Simulation summary

crystal, case, method, remark, "absolute IR intensity A per cell (E ∥ surface, both directions summed) [km/mol]"
amorphous SiO2 surface carrying 4.1 × 10¹⁴ OH/cm², "band of the O-H stretch of OH bonded to Si (one mode per cell) at the reacting site after the step O-H* + (O)2Hf(C5H5)(NMe2)* → (O)3Hf(C5H5)* + HNMe2 (earlier: HfCp(NMe2)3 binds at O-H and loses NMe2 as HNMe2, then the grafted group loses NMe2 as HNMe2 to another O-H), computational cell 1.5 nm² in area", DFT (PBEsol), "not checked against measurements; one small patch, and a learned potential made the glass; the product may have lower forms; rough, from few k-points", 180